DFT results

Within r2SCAN+U+rVV10, ordered W0.5Mo0.5O3 (P21/c) is found to have a formation energy of -2.0 eV/atom. Within r2SCAN+rVV10, Co2ZnGa4Ge (Cmm2) is found to have a formation energy of -0.1 eV/atom. Within r2SCAN+rVV10, In2Se3 (P31m) is found to have a formation energy of -0.6 eV/atom. In experiments on In2Se3 (phase not stated), the formation enthalpy is -345.6 kJ/mol (298 K). MnTi3O8 (C2/m) was studied in r2SCAN+U, where its formation energy equals -2.9 eV/atom. Within DFT (r2SCAN), Zr4Co4Si7 (I4/mmm) is found to have a formation energy of -0.8 eV/atom. Li3Au28Zn18In7 (R3) was studied in DFT (r2SCAN), where its formation energy equals -0.2 eV/atom. Within DFT (r2SCAN), PbZr23Sn8O64 (P-42m) is found to have a formation energy of -3.1 eV/atom. ZrIn (Cmcm) was studied in DFT-PBEsol, where its formation energy equals -0.3 eV/atom.